Calculated properties

Calculations on a Ga atom (bonded to 4 O at 1.83 to 1.98 Å) in low-density non-crystalline InGaZnO4 (mass density 5.53 g/cm³) (defect-free quenched configuration #6) with LAK on r2SCAN geometries (remark: such values missed their lab check; a learned potential made the glass) yield a ⁷¹Ga quadrupolar coupling constant C_Q of 21.6 MHz.